According to PBEsol, the band of the skeletal bend at N bonded to two C, Hf and Si (mixed with the skeletal bend at Si bonded to two C, N and O; Hf-O stretch of O bonded to Hf and Si; one mode per cell) at the reacting site after the step O-H* + SiMe2(NMe2)2 → O-SiMe2(NMe2)* + HNMe2 on hydroxylated m-HfO2(-111) with 2.3 terminal and 2.3 bridging OH groups per nm² (cell area 1.3 nm²) (remark: not checked against measurements; the product may have lower forms; rough, from few k-points) has an IR band intensity per simulation cell (sum over both field directions parallel to the surface) of 3.4 km/mol.
According to r²SCAN, a free-standing 0.67 nm thick (0001) film of Re (space group #194) (3-atomic-layer-thick film) has a DOS at E_F of 1.26 states/(eV atom).
At the PBEsol on r2SCAN geometries level, Mg on Ta's site in amorphous Ta75Si25 (mean over sites) (remark: not checked against measurements; a learned potential made the glass; sites were chosen for an easy hop of the host's atom) shows a binding energy with an adjacent tantalum vacancy, positive when binding is favorable of 0.37 eV.
At the rev-vdW-DF2 level, the elementary step IrCl3* → IrCl2* + Cl* on the Si-precovered (7.6 per nm²) Si-terminated IrSi(011) surface, axes b < a < c (surface cell area 1.57 nm²) (remark: this method missed its lab check on clean surfaces' barriers; no saddle, as the path falls straight to the products) shows a maximum energy along the proposed reaction path, relative to the gas-phase reactant of -6.32 eV.